First-principles data

Calculations on a (101)-oriented surface of CuZn₄AlS₆ (C2) (slab: large) with the study of adsorption in HSE06+D4 (starting from r2SCAN's structures) yield an adsorption energy E_ads of CO calculated using HSE06 with the D4 dispersion correction of -0.84 eV.
Calculations on a (100)-oriented surface of CuGaSiTe₄ (I4̄) with the study of adsorption in HSE06+D4 (starting from r2SCAN's structures) yield an adsorption energy E_ads of CO calculated using HSE06 with the D4 dispersion correction of -0.76 eV.
With the study of adsorption in HSE06+D4 (starting from r2SCAN's structures), we obtain for the (100) surface of LiMg4RhF12 (I41md) an adsorption energy E_ads of CO calculated using HSE06 with the D4 dispersion correction of -2.46 eV.
Calculations on a (001)-oriented surface of Ba₄Pd₂HfO₈ (Immm) (slab: large) with the study of adsorption in HSE06+D4 (starting from r2SCAN's structures) yield an adsorption energy E_ads of CO calculated using HSE06 with the D4 dispersion correction of -0.84 eV.
With the study of adsorption in HSE06+D4 (starting from r2SCAN's structures), we obtain for the (102) surface of CuZn2GaS4 (I-42m) (slab: large) an adsorption energy E_ads of CO calculated using HSE06 with the D4 dispersion correction of -0.68 eV.
With the study of adsorption in HSE06+D4 (starting from r2SCAN+rVV10's structures), we obtain for the (001) surface of W9S16 (Cmcm) (slab: large) an adsorption energy E_ads of CO calculated using HSE06 with the D4 dispersion correction of -1.02 eV.
Calculations on the (10-2) surface of Ni5OF8 (P-1) (slab: large) with the study of adsorption in HSE06+D4 (starting from r2SCAN's structures) yield an adsorption energy E_ads of CO calculated using HSE06 with the D4 dispersion correction of -1.03 eV.
With the study of adsorption in HSE06+D4 (starting from r2SCAN's structures), we obtain for a (010)-oriented surface of VO (Pmmn) an adsorption energy E_ads of CO calculated using HSE06 with the D4 dispersion correction of -1.23 eV, an adsorption energy E_ads of H₂O calculated using HSE06 with the D4 dispersion correction of -0.70 eV and a HSE06-D4 relative adsorption energy ΔΔE_ads(CO − H₂O) of -0.53 eV.
Calculations on a (130)-oriented surface of CsCuHfSe₃ (Cmcm) (slab: large) with the study of adsorption in HSE06+D4 (starting from r2SCAN+rVV10's structures) yield an adsorption energy E_ads of CO calculated using HSE06 with the D4 dispersion correction of -0.79 eV.
Calculations on the (001) surface of CsPrPdO3 (C2/m) with the study of adsorption in HSE06+D4 (starting from r2SCAN's structures) yield an adsorption energy E_ads of CO calculated using HSE06 with the D4 dispersion correction of -0.33 eV.
Calculations on the (001) surface of Ba3In2O6 (I4/mmm) (slab: large) with the study of adsorption in HSE06+D4 (starting from r2SCAN's structures) yield an adsorption energy E_ads of CO calculated using HSE06 with the D4 dispersion correction of -0.81 eV.
With the study of adsorption in HSE06+D4 (starting from r2SCAN's structures), we obtain for a (112)-oriented surface of AgBiF₄ (I4₁/amd) (slab: large) an adsorption energy E_ads of CO calculated using HSE06 with the D4 dispersion correction of -0.52 eV.